When a Ga vacancy plus added H near the amorphous HfO2/amorphous InGaZnO4 interface (z = 1.0 Å into amorphous InGaZnO4, with z = 0 at interface 1) is calculated with DFT (r2SCAN) (remark: one site in one model; includes a wider rearrangement of the stack; the defect moves or rebonds away from this site; not checked against measurements), the binding energy Eb referenced to an isolated H atom, positive for a bound state, for the Fermi level at the conduction band minimum of amorphous InGaZnO4 is 4.15 eV.
When oxygen-vacancy–hydrogen complex near the interface of an amorphous Al2O3 film on amorphous SiO2 (z = 1.2 Å into amorphous Al2O3, with z = 0 at interface 2) is calculated with hybrid DFT (HSE06) (remark: one site in one model; a lower structure may be missing; the passivant doesn't stay bonded at the defect; includes a wider rearrangement of the stack; an unsure charge correction; not checked against measurements), the Eb(H) at EF = EV of a-Al2O3 (vs. free H atom, Eb > 0 means bound) is 4.56 eV.
When C on O's site with added H near the interface of amorphous Al2O3 on amorphous In3GaZn2O8 (0.3 Å into the amorphous Al2O3 from interface 1) is calculated with DFT (r2SCAN) (remark: one site in one model; includes a wider rearrangement of the stack; its depth differs with its charge; not checked against measurements), the H binding energy at fixed charge state q = +3 (free-atom reference, positive = bound) is 4.50 eV and the H binding energy at fixed charge state q = +1 (free-atom reference, positive = bound) is 3.69 eV.
When tungsten on the zinc site with added hydrogen near the interface of a-HfO2 on a-InGaZn4O7 (z = 2.7 Å into amorphous InGaZn4O7, with z = 0 at interface 1) is calculated with HISS (remark: one site in one model; includes a wider rearrangement of the stack; an unsure charge correction; its depth differs with its charge; not checked against measurements), the H binding energy at fixed charge state q = +4 (free-atom reference, positive = bound) is 2.57 eV, the Eb(H) at EF = EV of a-InGaZn4O7 (vs. free H atom, Eb > 0 means bound) is 5.32 eV and the binding energy Eb referenced to an isolated H atom, positive for a bound state, for the Fermi level at the middle of the amorphous InGaZn4O7 band gap is 3.62 eV.
We ran DFT (r2SCAN) on N on Si's site with added H near the interface of nitrided SiO2 on Si(001) (2.6 Å into the Si from interface 1) (remark: one site in one model; includes a wider rearrangement of the stack; not checked against measurements) and found that its H binding energy at fixed charge state q = -1 (free-atom reference, positive = bound) is 3.30 eV, its H binding energy at fixed charge state q = -2 (free-atom reference, positive = bound) is 3.11 eV and its H binding energy with respect to the isolated atom, Fermi energy at the conduction-band edge of Si (positive if binding is favourable) is 3.30 eV.
We ran DFT (r2SCAN) on Si on Ga's site with added H near the interface of Si3N4 on the polar faces of GaN (0.8 Å into the GaN from interface 1, the Ga face, (0001), of GaN against Si3N4) (remark: one site in one model; its depth differs with its charge; not checked against measurements) and found that its binding energy of H in the p-type limit (EF at the GaN VBM, free-atom reference, positive if bound) is 4.22 eV and its binding energy with respect to free atomic hydrogen for a mid-gap Fermi level in GaN (positive means favourable) is 3.04 eV.
We ran hybrid DFT (HSE06) on a complex of hydrogen with silicon-site nitrogen close to where Si3N4 meets (001)-oriented Si (9.0 Å from interface 2 on the Si side) (remark: one site in one model; the passivant doesn't stay bonded at the defect; not checked against measurements) and found that its H binding energy at fixed charge state q = 0 (free-atom reference, positive = bound) is 3.00 eV, its binding energy relative to an isolated H atom with the Fermi level at the Si valence band maximum (positive = bound) is 2.89 eV, its BE relative to gas-phase atomic H (EF = (EC + EV)/2 of Si, positive = favorable binding) is 3.00 eV and its H binding energy with respect to the isolated atom, Fermi energy at the conduction-band edge of Si (positive if binding is favourable) is 2.75 eV.
When In on Si's site with added H near the interface of pseudomorphic Si0.75Ge0.25 on Si(001) (3.4 Å from interface 1 on the Si side) is calculated with DFT (r2SCAN) (remark: one site in one model; the passivant doesn't stay bonded at the defect; not checked against measurements), the H binding energy at fixed charge state q = -1 (free-atom reference, positive = bound) is 0.49 eV.
We ran HSE06+D3(BJ) on an O DB (two Al backbonds) + H near the a-Al2O3/ML-WSe2 interface (z = 1.3 Å into amorphous Al2O3, with z = 0 at interface 1) (remark: one site in one model; a lower structure may be missing; not checked against measurements) and found that its ΔEb (positive if bound) vs. a free H atom, EF = Ev of monolayer WSe2 is 4.15 eV, its H binding energy vs. the free atom, positive when bound, EF at the 1L-WSe2 mid-gap is 3.27 eV and its H binding energy vs. the free atom, positive when bound, EF at the 1L-WSe2 CBM is 2.40 eV.
When an N dangling bond (backed by three Ga) with added H near the interface of HfO2 on GaN(0001) (1.2 Å into the GaN from interface 2, the N face, (000-1), of GaN against HfO2) is calculated with DFT (r2SCAN) (remark: one site in one model; a lower structure may be missing; not checked against measurements), the H binding energy at fixed charge state q = 0 (free-atom reference, positive = bound) is 4.61 eV, the binding energy of H in the p-type limit (EF at the GaN VBM, free-atom reference, positive if bound) is 4.61 eV, the binding energy with respect to free atomic hydrogen for a mid-gap Fermi level in GaN (positive means favourable) is 3.63 eV and the energy gain on capture of a neutral H atom from vacuum (Fermi level at the GaN conduction-band minimum, positive if exothermic) is 2.45 eV.
We ran hybrid DFT (HSE06) on a V_O–H complex near the m-HfO2(001)/a-SiO2 interface (0.7 Å inside the m-HfO2 layer, measured from interface 1) (remark: one site in one model; not checked against measurements) and found that its H binding energy at fixed charge state q = +1 (free-atom reference, positive = bound) is 3.68 eV.
When a Si dangling bond (backed by three Si) with added H near the interface of HfO2/SiO2 on Si(001) (top interface SiO2/Si(001), no. 1, 0.6 Å on the Si side) is calculated with HISS (remark: one site in one model; a lower structure may be missing; the same calculation in HSE06 missed its lab check), the H binding energy at fixed charge state q = 0 (free-atom reference, positive = bound) is 3.50 eV, the binding energy relative to an isolated H atom with the Fermi level at the Si valence band maximum (positive = bound) is 3.44 eV, the BE relative to gas-phase atomic H (EF = (EC + EV)/2 of Si, positive = favorable binding) is 3.50 eV and the H binding energy with respect to the isolated atom, Fermi energy at the conduction-band edge of Si (positive if binding is favourable) is 3.25 eV.
When the C-for-O substitution with H introduced near the bixbyite In2O3(001)/amorphous Al2O3 heterointerface (z = 0.4 Å into amorphous Al2O3, with z = 0 at interface 1) is calculated with DFT (r2SCAN) (remark: one site in one model; includes a wider rearrangement of the stack; not checked against measurements), the H binding energy at fixed charge state q = +3 (free-atom reference, positive = bound) is 3.07 eV, the H binding energy at fixed charge state q = +2 (free-atom reference, positive = bound) is 3.03 eV, the H binding energy at fixed charge state q = +1 (free-atom reference, positive = bound) is 2.88 eV and the H binding energy at fixed charge state q = 0 (free-atom reference, positive = bound) is 4.30 eV.
When nitrogen on the oxygen site with added hydrogen near the interface of a-SiO2 on a-InGaZnO4 (z = 1.1 Å into amorphous InGaZnO4, with z = 0 at interface 2) is calculated with hybrid DFT (HSE06) (remark: one site in one model; not checked against measurements), the H binding energy at fixed charge state q = 0 (free-atom reference, positive = bound) is 4.66 eV and the binding energy Eb referenced to an isolated H atom, positive for a bound state, for the Fermi level at the conduction band minimum of amorphous InGaZnO4 is 3.34 eV.
When P on Si's site with added H near the interface of HfO2 on Si(001) (0.4 Å into the Si from interface 1, the upper (001) face of Si against HfO2) is calculated with DFT (r2SCAN) (remark: one site in one model; not checked against measurements), the H binding energy at fixed charge state q = 0 (free-atom reference, positive = bound) is 3.07 eV.
When oxygen-vacancy–hydrogen complex near the interface of an amorphous Al2O3 film on amorphous InGa3Zn2O8 (z = 2.0 Å into amorphous Al2O3, with z = 0 at interface 1) is calculated with hybrid DFT (HSE06) (remark: one site in one model; the defect moves or rebonds away from this site; an unsure charge correction; a lower structure may be missing; the passivant doesn't stay bonded at the defect; includes a wider rearrangement of the stack; not checked against measurements), the Eb(H) at EF = EV of a-InGa3Zn2O8 (vs. free H atom, Eb > 0 means bound) is 5.62 eV, the binding energy Eb referenced to an isolated H atom, positive for a bound state, for the Fermi level at the middle of the amorphous InGa3Zn2O8 band gap is 4.19 eV and the binding energy Eb referenced to an isolated H atom, positive for a bound state, for the Fermi level at the conduction band minimum of amorphous InGa3Zn2O8 is 2.76 eV.
When C on O's site with added H near the interface of amorphous Al2O3 on β-Ga2O3(-201) (depth 0.8 Å in β-Ga2O3 (from interface 1)) is calculated with DFT (r2SCAN) (remark: one site in one model; the passivant doesn't stay bonded at the defect; not checked against measurements), the H binding energy at fixed charge state q = +1 (free-atom reference, positive = bound) is 3.68 eV.
When near-interfacial V_N (H added) in Si2N2O/Si(001) (0.2 Å from interface 1 on the Si side) is calculated with DFT (r2SCAN) (remark: one site in one model; the defect moves or rebonds away from this site; includes a wider rearrangement of the stack; not checked against measurements), the H binding energy at fixed charge state q = 0 (free-atom reference, positive = bound) is 3.19 eV, the binding energy relative to an isolated H atom with the Fermi level at the Si valence band maximum (positive = bound) is 2.85 eV, the BE relative to gas-phase atomic H (EF = (EC + EV)/2 of Si, positive = favorable binding) is 3.19 eV and the H binding energy with respect to the isolated atom, Fermi energy at the conduction-band edge of Si (positive if binding is favourable) is 2.96 eV.
When S on N's site with added H near the interface of SiO2 on the polar faces of GaN (3.9 Å deep in GaN, interface 1, Ga-face (0001) GaN/SiO2) is calculated with DFT (r2SCAN) (remark: one site in one model; not checked against measurements), the H binding energy at fixed charge state q = +1 (free-atom reference, positive = bound) is -0.27 eV, the binding energy of H in the p-type limit (EF at the GaN VBM, free-atom reference, positive if bound) is 2.38 eV, the binding energy with respect to free atomic hydrogen for a mid-gap Fermi level in GaN (positive means favourable) is 1.20 eV and the energy gain on capture of a neutral H atom from vacuum (Fermi level at the GaN conduction-band minimum, positive if exothermic) is 0.68 eV.
We ran HISS on near-interfacial V_O (H added) in Si4O5N2/Si(001) (z = 4.7 Å into amorphous Si4O5N2, with z = 0 at interface 1) (remark: one site in one model; not checked against measurements) and found that its H binding energy at fixed charge state q = 0 (free-atom reference, positive = bound) is 3.33 eV and its H binding energy with respect to the isolated atom, Fermi energy at the conduction-band edge of Si (positive if binding is favourable) is 3.33 eV.
We ran DFT (r2SCAN) on oxygen-vacancy–hydrogen complex near the interface of an amorphous Al2O3 film on amorphous InGaZn4O7 (z = 0.4 Å into amorphous Al2O3, with z = 0 at interface 2) (remark: one site in one model; the defect moves or rebonds away from this site; a lower state of another sort isn't counted; an unsure charge correction; a lower structure may be missing; the passivant doesn't stay bonded at the defect; includes a wider rearrangement of the stack; not checked against measurements) and found that its Eb(H) at EF = EV of a-InGaZn4O7 (vs. free H atom, Eb > 0 means bound) is 3.89 eV, its binding energy Eb referenced to an isolated H atom, positive for a bound state, for the Fermi level at the middle of the amorphous InGaZn4O7 band gap is 3.23 eV and its binding energy Eb referenced to an isolated H atom, positive for a bound state, for the Fermi level at the conduction band minimum of amorphous InGaZn4O7 is 2.57 eV.
When an O dangling bond (backed by one Hf) with added H near the interface of amorphous HfO2 on monolayer MoS2 (z = 2.0 Å into amorphous HfO2, with z = 0 at interface 1) is calculated with r2SCAN+rVV10 (remark: one site in one model; a lower structure may be missing; not checked against measurements), the H binding energy at fixed charge state q = 0 (free-atom reference, positive = bound) is 5.06 eV, the ΔEb (positive if bound) vs. a free H atom, EF = Ev of monolayer MoS2 is 4.78 eV, the H binding energy vs. the free atom, positive when bound, EF at the 1L-MoS2 mid-gap is 4.77 eV and the H binding energy vs. the free atom, positive when bound, EF at the 1L-MoS2 CBM is 3.90 eV.
When an As vacancy with added H near the interface of Al2O3 on cation-terminated In0.5Ga0.5As(001) (2.0 Å into the In0.5Ga0.5As from interface 1, the upper cation-terminated (001) face of In0.5Ga0.5As against Al2O3) is calculated with hybrid DFT (HSE06) (remark: one site in one model; includes a wider rearrangement of the stack; the passivant doesn't stay bonded at the defect; not checked against measurements), the H binding energy at fixed charge state q = -1 (free-atom reference, positive = bound) is 1.22 eV and the H binding energy at fixed charge state q = -2 (free-atom reference, positive = bound) is 2.49 eV.
When a C vacancy with added H near the interface of SiO2 on the polar faces of 4H-SiC (3.8 Å into the 4H-SiC from interface 1, the Si face, (0001), of 4H-SiC against SiO2) is calculated with HISS (remark: one site in one model; not checked against measurements), the H binding energy at fixed charge state q = +2 (free-atom reference, positive = bound) is 1.96 eV, the H binding energy at fixed charge state q = +1 (free-atom reference, positive = bound) is 2.77 eV, the H binding energy at fixed charge state q = 0 (free-atom reference, positive = bound) is 2.49 eV, the binding energy relative to an isolated H atom (positive if bound) with the Fermi level at the 4H-SiC valence band maximum is 2.92 eV and the hydrogen binding energy referenced to the isolated atom (Fermi energy at the center of the 4H-SiC bandgap, positive if favorable) is 2.76 eV.